Computed values

compound	case	functional	remark	core-level Al 2p3/2 binding energy (from the vacuum level of the adsorbate-free surface, calibrated to one measured line) [eV]
bare a-Al₂O₃ surface	surface Al atom (bonded to 4 O, and to Cl of the adsorbate; 1.0 Å below the adsorbate-free surface's top heavy atom) beside intact adsorbed BCl3, coverage 0.90 × 10¹⁴ cm⁻²	PBEsol ΔSCF on r2SCAN+rVV10 geometries	its lab check passed, but had no case like this; one small patch, and a learned potential made the glass; its calibration, in a metal, may not carry over; at best metastable, as a reacted form is lower; a bond of the surface opens	80.64